Within mBEEF, Zn substituting for Ag in Ru6CoAg (space group P4/mmm) (1 in 4) is found to have a density of states within about 0.4 eV of the Fermi level of 1.184 states/eV per atom.
Ag at the Ir position (Ag_Ir) in Mg3Y3Ir2Al (space group P31m, trigonal) (1 in 6) was studied in HISS, where its density of states within about 0.4 eV of the Fermi level equals 0.503 states/eV per atom.
In at the Ir position (In_Ir) in La2RuIr3 (space group P6_3/mmc, hexagonal) (16.7% In) was studied in vdW-DF2, where its density of states within about 0.4 eV of the Fermi level equals 0.800 states/eV per atom.
Pd3AuSb8 (space group R-3) was studied in HSE06, where its density of states within about 0.4 eV of the Fermi level equals 0.287 states/eV per atom.
Within GAM, a neutral Si-on-Al antisite (Si_Al) in Sc3MnAl3Si2 (space group P31m, trigonal) (27-atom cell) (remark: not the ground state) is found to have a density of states within about 0.4 eV of the Fermi level of 0.579 states/eV per atom, a spin polarisation near the Fermi level of -30.09 %, a net spin moment of the cell of 7.427 μB and a largest spin moment on one atom of 3.012 μB.
ordered Sc4CNSe0.5S1.5 (space group C2/m, monoclinic) was studied in PBEsol, where its density of states within about 0.4 eV of the Fermi level equals 0.252 states/eV per atom and its energy of mixing from Sc4CNSe2 and Sc4CNS2 in the P2/m structure equals 7.649 meV/atom.
F substituting for O (site 6 of 7) in K3Na3Nb8P5O35 (space group R32) (1 in 35) was studied in r²SCAN, where its density of states within about 0.4 eV of the Fermi level equals 0.163 states/eV per atom.
Within r²SCAN, Co2MgAl (space group I4/mmm, tetragonal) is found to have a density of states within about 0.4 eV of the Fermi level of 0.754 states/eV per atom, a shear modulus (Hill average) of 107.6 GPa, a Young's modulus (Hill average) of 261.0 GPa, a Poisson's ratio (Hill average) of 0.213, a longitudinal speed of sound in a polycrystal of 7.134 km/s and a transverse speed of sound in a polycrystal of 4.308 km/s.
Ru7Rh2Ni (space group P3m1) was studied in LDA, where its density of states within about 0.4 eV of the Fermi level equals 1.041 states/eV per atom.
Within r²SCAN, a neutral Zr-on-Cu antisite (Zr_Cu) in ZrCuAl2 (space group P4/mmm, tetragonal) (32-atom cell) is found to have a density of states within about 0.4 eV of the Fermi level of 0.359 states/eV per atom.
Zr3Te2Se (space group Cmcm, orthorhombic) was studied in LDA, where its density of states within about 0.4 eV of the Fermi level equals 0.514 states/eV per atom.
Ti at the vanadium position (Ti_V) in V6WSi (space group Pm-3, cubic) (1 in 24) was studied in HSE06, where its density of states within about 0.4 eV of the Fermi level equals 0.592 states/eV per atom.
A neutral Hf-on-Fe antisite (Hf_Fe) in ordered Hf0.5Ti0.5FeIrGa (space group P-4m2, tetragonal) (32-atom cell) was studied in BEEF-vdW, where its density of states within about 0.4 eV of the Fermi level equals 0.383 states/eV per atom, its spin polarisation near the Fermi level equals 34.32 %, its net spin moment of the cell equals 2.042 μB and its largest spin moment on one atom equals 0.398 μB.
Ca3Cu3Zn8 (space group C2/m) was studied in r²SCAN, where its density of states within about 0.4 eV of the Fermi level equals 0.399 states/eV per atom.
A neutral Pb vacancy (V_Pb) in Zr5Pb3Te (space group P6_3/mcm, hexagonal) (36-atom cell) was studied in HSE06, where its density of states within about 0.4 eV of the Fermi level equals 0.469 states/eV per atom.
PdAu14In (space group Amm2) was studied in HSE06, where its density of states within about 0.4 eV of the Fermi level equals 0.231 states/eV per atom.
Within r²SCAN, Hf2ZnN (space group Cmcm, orthorhombic) is found to have a density of states within about 0.4 eV of the Fermi level of 0.371 states/eV per atom.
ThIr2Ge2 (space group P4/nmm, tetragonal) was studied in r²SCAN, where its density of states within about 0.4 eV of the Fermi level equals 0.470 states/eV per atom.
La at the Gd position (La_Gd) in GdAg2 (space group I4/mmm, tetragonal) (1 in 9) was studied in PBEsol, where its density of states within about 0.4 eV of the Fermi level equals 1.136 states/eV per atom, its spin polarisation near the Fermi level equals -58.83 %, its net spin moment of the cell equals 56.94 μB and its largest spin moment on one atom equals 7.019 μB.
Within PBEsol, W at the Al position (W_Al) (6-fold site) in delta-Pd2Al3 (5.56% W) is found to have a density of states within about 0.4 eV of the Fermi level of 0.379 states/eV per atom.
Within r2SCAN+SOC, neutral interstitial B (B_i) in Ag4GaSn (space group C2/m, monoclinic) (24-atom cell) is found to have a density of states within about 0.4 eV of the Fermi level of 0.286 states/eV per atom.
A neutral La-on-Ga antisite (La_Ga) in LaScGa2 (space group P4/mmm, tetragonal) (32-atom cell) was studied in r²SCAN, where its density of states within about 0.4 eV of the Fermi level equals 0.669 states/eV per atom.
Within HSE06, La at the Ba position (La_Ba) in BaAg2Sb2 (space group Cmme, orthorhombic) (1 in 6) is found to have a density of states within about 0.4 eV of the Fermi level of 0.209 states/eV per atom.
Within LDA, TiMoAl6 (space group P4/mmm, tetragonal) is found to have a density of states within about 0.4 eV of the Fermi level of 0.407 states/eV per atom.
NbTa4Mo (space group P-1, triclinic) was studied in HSE06, where its density of states within about 0.4 eV of the Fermi level equals 0.816 states/eV per atom.
A neutral B-on-Si antisite (B_Si) in Fe6BSi2 (space group P31m, trigonal) (27-atom cell) was studied in HSE06, where its density of states within about 0.4 eV of the Fermi level equals 0.252 states/eV per atom, its spin polarisation near the Fermi level equals -45.28 %, its net spin moment of the cell equals 43.38 μB and its largest spin moment on one atom equals 2.791 μB.
RuNbO4 (space group P-42_1m, tetragonal) was studied in r²SCAN, where its density of states within about 0.4 eV of the Fermi level equals 0.353 states/eV per atom.
NiPtBi2 (space group P-3m1) was studied in r²SCAN, where its density of states within about 0.4 eV of the Fermi level equals 0.544 states/eV per atom.
Within HSE06, a neutral Ru vacancy (V_Ru) (next to 6 Al and 2 Ga) in Ru3GaAl2 (space group Cmmm, orthorhombic) (24-atom cell) is found to have a density of states within about 0.4 eV of the Fermi level of 0.512 states/eV per atom.
Within HSE06, a neutral Sr vacancy (V_Sr) in ordered Ba0.75Sr0.25Mg2 (space group R3m, rhombohedral) (48-atom cell) is found to have a density of states within about 0.4 eV of the Fermi level of 0.765 states/eV per atom.
Within r²SCAN, Na substituting for Y in YB6 (space group Pm-3m) (1 in 8) is found to have a density of states within about 0.4 eV of the Fermi level of 0.106 states/eV per atom.
BaMg2Ag4 (space group I4/mmm, tetragonal) was studied in r2SCAN+SOC, where its density of states within about 0.4 eV of the Fermi level equals 0.364 states/eV per atom.